NiPdCaP2 in I-4m2, +3.6% uniaxial strain along [001], other dimensions held by r2SCAN meta-GGA -> electronic DOS in a window of about ±0.2 eV centered on the Fermi energy 0.464 states/eV per atom, strain energy 13.33 meV per atom, uniaxial stress (+ tensile, − compressive) 7.200 GPa
CuWTi2 in P4/mmm by rMS-RPBEl -> electronic DOS in a window of about ±0.2 eV centered on the Fermi energy 0.980 states/eV per atom, Fermi velocity averaged over the Fermi surface 3.409 10⁵ m/s
PtRh2Sc3 in P4/mmm by SCAN (remark: doubtful) -> electronic DOS in a window of about ±0.2 eV centered on the Fermi energy 0.409 states/eV per atom
Mo4W2TaHf in P4/mmm by DFT (PBEsol) -> electronic DOS in a window of about ±0.2 eV centered on the Fermi energy 0.567 states/eV per atom, G_Hill 108.3 GPa, Hill-averaged Young's modulus 284.6 GPa, second-order elastic constant C11 390.8 GPa, second-order elastic constant C12 210.9 GPa, second-order elastic constant C13 164.5 GPa
AgCu in Pmmn by HSE06 hybrid DFT -> electronic DOS in a window of about ±0.2 eV centered on the Fermi energy 0.237 states/eV per atom, Fermi velocity averaged over the Fermi surface 14.47 10⁵ m/s
CuRu2Nb in P4/mmm by MGGAC -> electronic DOS in a window of about ±0.2 eV centered on the Fermi energy 0.889 states/eV per atom, Fermi velocity averaged over the Fermi surface 3.548 10⁵ m/s
GaZr2C MAX phase by DFT (PBEsol) -> electronic DOS in a window of about ±0.2 eV centered on the Fermi energy 0.369 states/eV per atom, G_Hill 93.04 GPa, Hill-averaged Young's modulus 227.8 GPa, second-order elastic constant C11 280.1 GPa, second-order elastic constant C12 76.90 GPa, second-order elastic constant C13 73.41 GPa
CrVMoTiC2 in P4mm by LAK -> electronic DOS in a window of about ±0.2 eV centered on the Fermi energy 0.406 states/eV per atom
BaPd3Au2 in P6/mmm by HSE06 hybrid DFT -> electronic DOS in a window of about ±0.2 eV centered on the Fermi energy 0.310 states/eV per atom
NiRu2Y3 in P4/mmm by rMGGAC -> electronic DOS in a window of about ±0.2 eV centered on the Fermi energy 0.379 states/eV per atom
Au5AgPt2 in I4/mmm, -3% uniaxial strain along [110] by r2SCAN+rVV10 -> electronic DOS in a window of about ±0.2 eV centered on the Fermi energy 0.380 states/eV per atom
Hf3V2CN4 in P3m1 by optB86b-vdW -> electronic DOS in a window of about ±0.2 eV centered on the Fermi energy 0.640 states/eV per atom, spin polarization near E_F -9.85 %, highest spin magnetic moment among all atomic sites 0.269 Bohr magnetons